| Crystal | Space group | Theory | Remark | Highest zone-center phonon frequency [cm-1] |
|---|---|---|---|---|
| CoLaBC | P4/nmm, No. 129 | PET-OMat-S (machine-learned potential) | without LO-TO splitting | 968 |